## Si(111) with each top Si singly capped by OH, 0.9 OH per nm² of which are replaced by Cl, in-plane supercell area: 1.15 nm2
r2SCAN+rVV10 results
remark: from a provisional projection
initial-state average ICOHP of the back bonds to Si left unbroken, for surface Si that gains 1 added Cl neighbours: -5.62 eV
final-state average ICOHP of the unbroken back bonds to Si of surface Si atoms having 1 added Cl neighbours: -5.59 eV

## WN (Pm-3m), Cr on W's site
RPBE on r2SCAN geometries results
Cr site moment, m(Cr): 1.14 μ_B

## amorphous oxide of In and Zn in the atomic ratio 2:1, O atom (bonded to 3 In; 3.13 Å from the defect) at interstitial H (charge +1; as a hydroxyl; nearest metals Zn at 2.3 Å, In at 2.6 Å, In at 2.7 Å, In at 2.8 Å and In at 3.0 Å)
HSE06 on r2SCAN geometries results
remark: such values missed their lab check; a learned potential made the glass
nuclear quadrupole coupling constant C_Q of ¹⁷O: 5.22 MHz

## an extra Ti atom in amorphous Mo2C, relaxed from the largest voids, mean over sites
DFT-r2SCAN results
remark: a learned potential made the glass
net Bader charge on Ti at the saddle point of the lowest-barrier jump: 1.22 e
V$_{Bader}$(Ti) at the lowest-barrier saddle point: 9.7 Å³
magnetic moment of Ti at the saddle point of the jump with the lowest migration barrier: 0 μ_B
minimum Ti–neighbour separation at the saddle point of the most facile hop: 2.07 Å

## hexagonal La$_{2}$O$_{3}$, H–Zr complex ($\mathrm{H_{i}}$–$\mathrm{Zr_{La}}$), charge +1, spin 1/2, about C1 symmetry, nucleus: Zr with 5 O at 2.05 to 2.22 Å and 1 H at 2.42 Å, part of the defect, 2.42 Å from the atom with the most spin
DD-PBE0 on HSE06 geometries results
remark: hardly checked against measurements for such a metal; this charge is never the stable one; the orbital term is left out, and may be large; the isotropic part lacks core polarization
axial hyperfine parameter b of ⁹¹Zr (defined by A∥ = a + 2b): -19.5 MHz

## alpha-Al2O3 (R-3c), Ca on Al's site next to Ge on Al's site, in its lowest form at each charge
DFT-r2SCAN results
remark: the supercell may bias an open shell's anisotropy; not checked against measurements
lowest eigenvalue of the elastic dipole tensor in charge state +2, with the Fermi level at the VBM (positive for lattice expansion): 17.2 eV
second-largest principal value of the elastic dipole tensor P$_{ij}$ at q = +2 with the Fermi level at the valence band edge (positive sign for expansion): 21.3 eV
P$_{1}$ in the +2 charge state for E$_{F}$ = E$_{v}$ (elastic dipole principal values ordered P$_{1}$ ≥ P$_{2}$ ≥ P$_{3}$, positive for dilatation of the crystal): 32.7 eV

## non-crystalline SiO$_{2}$ with F, in reconstructed form, one impact of a neutral 25 eV Ar atom, normal incidence, aim point 0.1 Å from the highest-lying Si, line–atom distances 0.89 Å (F, 0.8 Å above top) and 0.10 Å (Si, 0.4 Å below top), 0 K slab
r2SCAN molecular dynamics results
remark: not checked against measurements; one trajectory, not a mean; a learned potential made the glass
reflected Ar kinetic energy: 2.89 eV
final-to-initial energy ratio of scattered Ar: 11.6 %
angle of emergence of the backscattered Ar from the normal: 59 degrees
angular deflection of the scattered argon from its initial direction: 121 degrees

## (11-20) surface of α-AlF$_{3}$, reaction Al* + F* + HBr(g) → AlBr* + HF(g) at a top Al atom (originally bonded to 5 F), in-plane supercell area: 1.39 nm2
ωB97M-V//r2SCAN+rVV10 results
remark: not checked against measurements
energy of reaction for ligand uptake: 0.23 eV

## surface dissociation step HfBr$_{4}$* + * → HfBr$_{3}$* + Br* on Hf/N-terminated HfN(100)
r2SCAN+rVV10//rev-vdW-DF2 results
remark: this method puts whole depositions too far uphill
reaction energy with each species adsorbed separately: 0.51 eV

## Al_i at the (11-21) twin boundary in WC-type TaN, areal solute density 1/0.66 nm⁻²
DFT-PBEsol results
remark: not checked against measurements
Δ(2γ_int) per solute atom in the Rice-Wang model, solute at its most stable site on either fracture surface (negative = embrittling): -4.02 eV

## c-BN, vacancy–O complex ($\mathrm{V_{N}}$–$\mathrm{O_{N}}$), charge +1, spin 1/2, about Cs symmetry, nucleus: B with 3 N at 1.51 to 1.52 Å, 2.49 Å from the atom with the most spin, mean of 2 alike
DFT-HSE06 results
remark: this charge is never the stable one
e²qQ/h for ¹¹B: 2.70 MHz
EFG asymmetry parameter η: 0.03
Voronoi atomic spin population ρ: 0.109 electrons
s-orbital spin population in the atom's PAW sphere: 0.009 electrons
p-projected spin magnetization within the atom's PAW sphere: 0.051 electrons

## substitutional S at the Si site 2.1 Å below the Sc-terminated ScSi(010) surface, b > a > c
r2SCAN+rVV10 on rescaled rev-vdW-DF2 geometries results
remark: the same calculation in rev-vdW-DF2 missed its lab check on pure metals; run without spin, though it may be magnetic; reference state: run without spin, though it may be magnetic
energy of segregation from the corresponding site 5.4 Å deep to this site (negative if favorable): -0.39 eV

## SiFCH$_{3}$ adsorbate on Mo$_{5}$Si$_{3}$(110), Si-terminated
rev-vdW-DF2 results
Bader charge on the adsorbate (net): -0.07 e
work function shift on adsorption at 1 adsorbate per 1.01 nm²: 0.03 eV
upper end of the adsorbate's harmonic vibrational spectrum: 3017 1/cm

## β-Si$_{3}$N$_{4}$ (P6$_{3}$/m, No. 176), Mg–Al complex ($\mathrm{Mg_{Si}}$–$\mathrm{Al_{Si}}$), lowest-energy configuration for each charge state
HSEsol results
remark: the pair may not be bound; the supercell may bias an open shell's anisotropy; not checked against measurements
∂E^f/∂ε$_{biax}$, (001) plane, tensile ε > 0, q = -2, E$_{F}$ = VBM: -338 meV/%
lowest slope of formation energy vs. tensile strain among defect orientations, uniaxial stress along [100], charge -2, Fermi level at the valence band maximum: -153 meV/%
upper limit over orientations of the formation energy vs. tensile strain slope, uniaxial stress along [100], charge -2, Fermi energy at the valence band edge: -44 meV/%

## glassy GeSe$_{2}$, reaction Ge-Se + H2S → Ge-SH + H-Se of one molecule with one Ge-Se bond, at a typical Ge–Se–Ge linkage of 102°, breaking bond 2.36 Å, target Ge bonded to 4 Se, leaving Se to 2 Ge
transition-state theory on r2SCAN+rVV10 results
remark: not checked against measurements; a learned potential made the glass; no tunnelling or back reaction
lg A at 900 °C (prefactor A in s⁻¹, incl. ZPVE contribution): 12.4

## Al_i in amorphous GeS$_{2}$, defect charge 0, ensemble average over cells
DD-PBE0 on r2SCAN geometries results
remark: not checked against measurements; a learned potential made the glass; charge or spin leaves the guest in some cells; the guest binds to a flaw of the glass in some cells; a lower path may be missing
migration barrier over 10 Å from the lowest-energy site: 3.09 eV

## TiN(001)/a-HfO$_{2}$/a-SiO$_{2}$/TiN(001) with 1.7 nm⁻² of excess O, Ti atom (bonded to 1 O at 2.02 Å and 4 N at 2.04 to 2.17 Å; 2.2 Å from the defect's centre; in the electrode's outer plane against the amorphous HfO2) at an N vacancy (in the electrode's outer plane against the amorphous HfO2) in a stack
LAK ΔSCF on r2SCAN geometries results
remark: atoms' shifts narrowly missed their lab check; one small model of the interface; the stack has a lower, rebuilt form
Ti 2p3/2 BE (vs. E$_{F}$, calibrated to one measured line): 455.04 eV
Ti 2p core-level shift relative to the mean binding energy inside the defect-free electrode: 0.04 eV

## the reaction CH3CH2OH* → CH3CHOH* + H* on Ru(0001) precovered with 2.9 tmm per nm², 1.02 nm² cell, tmm: trimethylenemethane
RPBE//rev-vdW-DF2 results
transition-state energy relative to the adsorbed reactant: 2.59 eV
activation barrier for the back reaction starting from separately adsorbed products: 0.69 eV
transition-state energy relative to the gas-phase reactant: 2.68 eV

## the reaction AlCpCl* → Al(Cp)* + Cl* on Al/Ru-terminated RuAl(110)
r2SCAN+rVV10//rev-vdW-DF2 results
remark: this method puts whole depositions too far uphill; an adsorbate's ring lies on the surface, and has nearly left its metal; the slab's lower magnetic state isn't used
reaction energy with each species adsorbed separately: 0.45 eV

## the reaction Al(CH3)2(Cp)* → Al(CH3)(Cp)* + CH3* on Al-terminated Ni2Al3(10-11)
RPBE//rev-vdW-DF2 results
remark: this method puts whole depositions too far uphill; an adsorbate's ring lies on the surface, and has nearly left its metal
reaction energy with each species adsorbed separately: -0.32 eV

## otherwise hydrogen-covered germanium (001)-(2×1) surface, reaction CH3* + H* → CH4(g) (recombinative desorption) at facing atoms of two dimer rows (Ge-CH3 and Sn-H), 2.56 nm² simulation cell
transition-state theory on HSE06-D3(BJ)//r2SCAN+rVV10 with a ωB97M-V cluster correction results
remark: r2SCAN+rVV10 missed its lab check on barriers
base-10 logarithm of the barrier-crossing rate constant in s⁻¹ at 300 °C: -10.4
base-10 logarithm of the barrier-crossing rate constant in s⁻¹ at 400 °C: -6.9
base-10 logarithm of the barrier-crossing rate constant in s⁻¹ at 500 °C: -4.3

## Mo(110)/bcc-Ta(110) (coincidence interface, interfacial solute: Mg), 0.63 nm² of interface per solute atom, supercell with 9:8 surface cells, rotation angle 19.5°, in-plane strains in Ta of 1.1% and 1.1%
DFT-r2SCAN results
remark: not checked against measurements; an idealized interface, with no sites tried inside the Ta; an atom of the conductor has entered the other material
solute energy on the Ta cleavage surface minus that on a substitutional site in bulk Mo (negative means segregation): -1.19 eV

## amorphous HfSiO4, reaction Hf-O + CH3OH → Hf-OCH3 + H-O of one molecule with one Hf-O bond, at one 2.19 Å bond picked as typical, with the attacked Hf bonded to 7 O, and the leaving O to 1 Si and 2 Hf at angles of 87° and 136° to the bond
r2SCAN+rVV10 results
remark: not checked against measurements; a learned potential made the glass; other bonds change too; the search is unsure in glasses with a metal
relative energy ΔE of the reactant complex (free gas + empty glass = 0): -1.12 eV

## H/Ge(100)-(2×1) with H-Ge-Ge-H dimers, etch step (*Ge)2(*GeH)Ge• + FNO(g) → (*Ge)2(*GeH)GeF + NO(g) (the dangling bond taking F from FNO), lateral cell size: 1.28 nm²
HSE06-D3(BJ)//r2SCAN+rVV10 results
remark: this method missed its lab check on barriers; no saddle was found; semilocal DFT tends to lower or remove radicals' barriers; the barrier from the intact adsorbed state is unknown
overall activation barrier including desorption (largest uphill energy difference from any state to a later one): 0.17 eV